{"compound": "chalcopyrite magnesium silicon phosphide", "method": "PBEsol", "remark": "doubtful", "static dielectric constant": 11.4}
{"compound": "chromium nitride", "space_group": "P63/mmc", "system": "lattice fixed to that of MoN", "method": "r2SCAN", "density of states within about 0.2 eV of the Fermi energy [states/eV per atom]": 0.247, "spin polarisation of the electronic states near the Fermi level [%]": 64.48, "highest spin magnetic moment among all atomic sites [μB]": 3.037, "experimental value": "unstrained CrN (phase not stated): ordered moment 2.36 μB (for Cr, 4.2 K, low-temperature distorted phase, neutron diffraction)"}
{"compound": "Pb2WMoO8", "space_group": "I-4", "system": "+3% biaxial strain in the (100) plane", "method": "PBE", "volume [Å3/atom]": 16.0}
{"compound": "HfGeSi2O8", "space_group": "I-4m2", "method": "PBE", "ρ_calc [g/cm^3]": 5.735, "mean nearest-neighbour distance [Å]": 1.718, "length of lattice vector a [Å]": 6.459, "c lattice constant [Å]": 6.042, "average Ge-site bond length (8 nearest neighbors) [Å]": 2.134}